At the r²SCAN level, La3TlGe (P63/mmc) shows a formation energy of -0.64 eV per atom.